{"formula": "bare Si(100) slab with p(2×2) dimer buckling", "case": "S atom (bonded to 2 C) of intact adsorbed thiophene, areal coverage of 0.85 per square nanometer", "xc": "HSE06 ΔSCF on r2SCAN+rVV10 geometries", "remark": "not checked against measurements", "core-level S 2p3/2 binding-energy shift (relative to S bonded to 2 C in gaseous thiophene) [eV]": -2.45}
{"formula": "bare Ru(0001) surface", "case": "S atom (bonded to 3 O and C) of intact adsorbed MeSO3H, areal coverage of 0.99 per square nanometer", "xc": "PBEsol ΔSCF on r2SCAN+rVV10 geometries", "remark": "not checked against measurements; at best metastable, as a reacted form is lower", "core-level S 2p3/2 binding-energy shift (relative to S bonded to 3 O and C in gaseous MeSO3H, after adding the adsorbate-free surface's work function) [eV]": -0.60}